[r2SCAN with HSE06 band edges] cubic barium aluminum niobium oxide (Ba2AlNbO6) (Fm-3m, cubic), aluminum-site silicon (remark: further charges may be stable): (+1/0) level's depth below the conduction band minimum = 0.56 eV
[r2SCAN+U] K2AgCuF6 (Fm-3m): electric field gradient V_zz at K = -0.04 ×10²¹ V/m², potassium electric field gradient (EFG) asymmetry parameter = 0.03, K quadrupolar coupling magnitude = 0.058 MHz, highest-frequency K NQR line = 0.029 MHz, electric field gradient V_zz at Ag = -0.32 ×10²¹ V/m²
[r²SCAN] hexagonal SrPt3Ag2 intermetallic (P6/mmm, hexagonal): electric field gradient V_zz at Pt = -18.4 ×10²¹ V/m², platinum electric field gradient (EFG) asymmetry parameter = 1
[r2SCAN+SOC] trigonal Ti2Co3Sn intermetallic (P-3m1, trigonal): magnetocrystalline anisotropy K = 0.0095 MJ/m³, anisotropy energy E_ani = 0.0016 meV per magnetic atom, anisotropy field B_a = 0.057 T, magnetic hardness parameter κ = 0.26, theoretical limit of the magnetic energy product (BH)_max = 17 kJ/m³
[HSE06+SOC] rhombohedral vanadium iron aluminum silicide (VFe4AlSi2) (R-3m, rhombohedral): σ/τ (undoped, 900 K) = 0.0035 ×10¹⁸ per Ω m s
[r2SCAN+U] trigonal magnesium iron iridium oxide (MgFeIrO6) (P-31c, trigonal): Mg quadrupolar coupling magnitude = 0.335 MHz, highest-frequency Mg NQR line = 0.100 MHz, electric field gradient V_zz at Fe = 0.18 ×10²¹ V/m²
[r²SCAN] amorphous Al0.7Y0.3O1.5 on monolayer MoTe2 (remark: a learned potential made the glass; this method failed its lab check): insulator mass density ρ = 3.710 g/cm3, high-frequency dielectric constant of the insulator = 3.046
[r²SCAN] monoclinic Sr6IrZn2 intermetallic (P21/c, monoclinic): electric field gradient V_zz at Ir = 3.47 ×10²¹ V/m², iridium electric field gradient (EFG) asymmetry parameter = 0.51, Ir quadrupolar coupling magnitude = 68.5 MHz, highest-frequency Ir NQR line = 35.7 MHz, electric field gradient V_zz at Zn = -2.27 ×10²¹ V/m², zinc electric field gradient (EFG) asymmetry parameter = 0.80